Simulation summary

* substitutional Al on a Si site at the tetragonal MoSi₂(110)/bcc Ta(110) coincidence interface, most favourable solute site, one atom per 1.06 nm² of interface, 3:7 surface-cell matching, twisted by 24.7°, Ta lattice strained 1.4% and -3.1%: r2SCAN meta-GGA (remark: an idealized interface, with no sites tried inside the Ta) shortest Al-Si distance from the solute 2.60 Å, shortest Al-Mo distance from the solute 2.62 Å, Bader charge of the Al solute 1.94 e, Al solute Voronoi volume 13.7 Å^3